r2SCAN predicts that the Mg3Sc6O (0001) surface in R-3m (outermost layer O, subsurface 3 Sc) has a WF of 3.74 eV. r2SCAN gives the (0001) surface of Sc3Ru3Ge2B in P-62m (ending in Sc3B over Ru3Ge2) a WF of 2.96 eV. r2SCAN gives the Mn2K3O8 (10-11) surface in R-3m (outermost layer K, subsurface O) a WF of 4.68 eV. r2SCAN predicts that the Ga5CoEr (001) surface in P4/mmm (outermost layer 2 Ga, subsurface Co) has a WF of 4.20 eV. r2SCAN predicts that the L10 NiFe (101) surface in P4/mmm (outermost layer NiFe, subsurface NiFe) has a WF of 4.90 eV. r2SCAN gives the PtRh3Ge4 (001) surface in Pm (outermost layer Ge, subsurface Rh, Rh, Ge, Ge and Rh) a WF of 4.47 eV. r2SCAN predicts that the (310) surface of NiCoCr4S8 in F-43m (ending in half a plane of S over Cr (out of NiCoCr2), half a plane of S, half a plane of Cr2S4, half a plane of S, NiCoCr (out of NiCoCr2), half a plane of S and Cr2S4) has a WF of 5.58 eV. r2SCAN predicts that the Pd5Ni2 (001) surface in I4/mmm (outermost layer Pd, subsurface Ni) has a WF of 4.90 eV. r2SCAN predicts that the C15 Rh2La (110) surface (outermost layer a half layer of Rh, subsurface LaRh) has a WF of 3.49 eV. r2SCAN+rVV10 gives the (001) surface of CaLa5Te6 in C2/m (ending in half a plane of CaLa2 over 3 Te) a WF of 2.47 eV. r2SCAN predicts that the Cu3Au-type Zn3Mn (110) surface (outermost layer MnZn, subsurface 2 Zn) has a WF of 3.97 eV. r2SCAN predicts that the β-FeTiH (001) surface in Pmma (outermost layer Ti, subsurface Fe) has a WF of 4.43 eV. r2SCAN predicts that the (111) surface of Ta3W in Cmmm (ending in Ta over Ta and Ta) has a WF of 4.31 eV. r2SCAN predicts that the In2PdLa (001) surface in Cmcm (outermost layer a half layer of In, subsurface In) has a WF of 4.25 eV. r2SCAN predicts that the CoFe7 (211) surface in Im-3m (outermost layer Fe3Co, subsurface 4 Fe) has a WF of 4.14 eV. r2SCAN gives the (120) surface of Nb9VO25 in I-4 (ending in O over O, O and O) a WF of 6.59 eV.